formula  system  functional  remark  quadrupole coupling C_Q of ⁶⁷Zn [MHz]
amorphous InGaZnO4 of low density (4.75 g/cm³)  Zn atom (bonded to 4 O; 3.02 Å from the defect) at interstitial H (charge -1; as a hydroxyl; nearest metals Ga at 2.3 Å, Zn at 2.5 Å, Ga at 2.7 Å, Ga at 2.8 Å and Zn at 3.0 Å)  LAK on r2SCAN geometries  such values missed their lab check; a learned potential made the glass; it may ionize in a larger cell; metals trap two of the electrons, and in HSE06 such forms are almost never as stable as charge +1; includes a lasting rearrangement of the glass  -28.1